AgMnO2 (space group Cmcm), +3% (001) biaxial strain | MACE-MPA-0 (machine-learned potential) | elastic strain energy: 13.40 meV/atom | average in-plane normal stress (+ tensile, − compressive): 5.042 GPa
Al4P2AsSb (space group Pmm2), +1% uniaxial strain along [010] | GFN1-xTB (tight binding) | elastic strain energy: 0.606 meV/atom | applied uniaxial stress (σ > 0 for tension): 0.864 GPa
YScNb2O8 (space group P1), uniaxially strained by -1% along [010] | PBE | elastic strain energy: 0.757 meV/atom | applied uniaxial stress (σ > 0 for tension): -1.958 GPa
In6PAs5 (space group P3m1), +1.2% biaxial strain in the (0001) plane | PET-OMAD-S (machine-learned potential) | elastic strain energy: 2.916 meV/atom | average in-plane normal stress (+ tensile, − compressive): 1.359 GPa
Cd5HgSe3Te3 (space group Cm), +1% uniaxial deformation along [100], cell otherwise fixed | Stillinger-Weber (force field) | elastic strain energy: 0.756 meV/atom | applied uniaxial stress (σ > 0 for tension): 0.785 GPa
In2AlN3 (space group Cmc21), -3% uniaxial strain along [010] | PBEsol | elastic strain energy: 7.697 meV/atom | applied uniaxial stress (σ > 0 for tension): -5.716 GPa
Sr2BiTaO6 (space group R-3), (0001) biaxial strain, ε∥ = +3%, ε⊥ = 0 | PET-OMAD-S+D3(BJ) (machine-learned potential) | elastic strain energy: 27.01 meV/atom | average in-plane normal stress (+ tensile, − compressive): 9.283 GPa
BSb, sheet, +1.2% biaxial strain in its plane | r2SCAN | elastic strain energy: 6.601 meV/atom | mean in-plane 2D stress (positive = tensile): 1.528 N/m
Sr2AlTaO6 (space group P4/mmm), uniaxially strained by -1% along [100] | PET-MAD-S 1.6 (machine-learned potential) | elastic strain energy: 1.231 meV/atom | applied uniaxial stress (σ > 0 for tension): -3.326 GPa
TiMn5Sn2 (space group Amm2), +3% (100) biaxial strain | PET-OMat-S (machine-learned potential) | elastic strain energy: 11.79 meV/atom | average in-plane normal stress (+ tensile, − compressive): 3.882 GPa
InAl2P3 (space group P3m1), uniaxially strained by +2% along [1-100] | GFN1-xTB (tight binding) | elastic strain energy: 2.377 meV/atom | applied uniaxial stress (σ > 0 for tension): 1.670 GPa
ordered HgS0.5Se0.5 (space group P3m1), -2.4% (0001) biaxial strain | PBEsol | elastic strain energy: 8.889 meV/atom | average in-plane normal stress (+ tensile, − compressive): -2.032 GPa